Simulation summary

crystal	symmetry	theory	density of electronic states g(E) within roughly 0.4 eV on either side of the Fermi level [states/eV per atom]	spin polarization around the Fermi energy [%]	max. atomic spin moment m_s [Bohr magnetons]
MgMoF6	R-3	vdW-DF-cx	0.504	100	1.691